Calculated properties

Task: estimate the HSEsol result for an orthorhombic Y$_{3}$Sc$_{2}$InN$_{6}$(010) slab (Cmmm) (14.2-Å-thick slab).
Answer: computed E$_{g}$ 1.28 eV

Q: What does r²SCAN give for orthorhombic Ca$_{2}$Al$_{3}$ (Fdd2)?
A: The computed E$_{g}$ is 0.00 eV.

Q: What does r2SCAN+rVV10 give for cubic Ni$_{4}$AuS$_{8}$ (F$\bar{4}$3m)?
A: The electronic density of states near the Fermi level (within about 0.4 eV) is 0.507 states/eV per atom.

Q: What does GGA-PBEsol give for monoclinic Sr$_{2}$AgPdNi$_{4}$Au$_{4}$ (C2) (remark: doubtful: the average over energy may be far from the value at the Fermi level itself, and can even change the other way)?
A: The electronic density of states near the Fermi level (within about 0.4 eV) is 0.974 states/eV per atom.

Q: What does SevenNet-l3i5 (machine-learned potential) give for tetragonal NbPd$_{4}$ (I4/m)?
A: The ΔE$_{f}$ is -0.40 eV per atom.

Task: estimate the HSE06 result for a neutral P$_{Fe}$ center (11-fold site) in hexagonal ZrFe$_{6}$P$_{4}$ (P$\bar{6}$m2) (supercell size: 33 atoms, reference: pure elements) (remark: doubtful: it includes the strain energy of another functional's geometry).
Answer: E$_{form}$ 1.26 eV

Q: What does HSE06 give for a tetragonal RuPd$_{2}$NiGe$_{2}$(001) slab (P4$_{2}$/nmc) (6.4-Å-thick slab)?
A: The computed E$_{g}$ is 0.00 eV.

Q: What does r2SCAN+SOC give for a neutral V$_{Ir}$ center (site 2 of 2) in tetragonal TaWIr$_{6}$ (P4/mmm) (simulation box of 32 atoms)?
A: The electronic density of states near the Fermi level (within about 0.4 eV) is 0.434 states/eV per atom.

Task: estimate the SevenNet-0 (machine-learned potential) result for a tetragonal Rh$_{4}$CoAl$_{5}$(110) slab (P4/mmm) (8.3-Å-thick slab).
Answer: E$_{surf}$ 1.86 J/m^2

Q: What does GGA-PBEsol give for a Co$_{Ni}$ center (12-fold site) in monoclinic LaNi$_{6}$Cu$_{6}$ (C2/m) (1/12 substitution)?
A: The electronic density of states near the Fermi level (within about 0.4 eV) is 0.883 states/eV per atom, the spin polarisation near the Fermi level is -14.10 % and the largest atomic spin magnetic moment is 1.254 μ_B.

Task: estimate the HSE06 result for a neutral Li interstitial in Sn3Br2I4 (P-3m1) (36-atom cell) (remark: doubtful).
Answer: net spin magnetic moment per cell 0.000 μ_B and largest atomic spin magnetic moment 0.035 μ_B

Task: estimate the r2SCAN+SOC result for a hexagonal Y$_{3}$CuAl$_{3}$Si$_{2}$(10$\bar{1}$0) slab (P$\bar{6}$2m) (11.9-Å-thick slab) (remark: doubtful).
Answer: electronic density of states near the Fermi level (within about 0.2 eV) 0.455 states/eV per atom